* ordered Mg0.25Zn0.75Te (I-42m, No. 121), (001) surface: r²SCAN surface energy per unit area 0.4 J m⁻²
* perovskite GdTiO3, neutral oxygen-site vacancy, O-rich conditions: r²SCAN formation enthalpy 6.5 eV